First-principles data

- Ga2AlP2Sb in P3m1: HSE06 hybrid DFT computed min. direct gap 0.550 eV
- MgHg6Te7 in R3m, +1.6% uniaxial strain along [0001]: HISS computed min. direct gap 0.454 eV, E_strain 1.637 meV per atom, uniaxial stress σ (positive in tension) 0.960 GPa
- Y2Ga2AlN5 in R3m: revPBE0 computed min. direct gap 3.360 eV
- rhombohedral KNbO3 in R3m, +0.75% uniaxial strain along [1-100]: GGA-PBEsol (remark: doubtful: the cells may differ in a second way, such as a distortion that only some of them made, so their differences needn't come from the stated change) computed min. direct gap 3.004 eV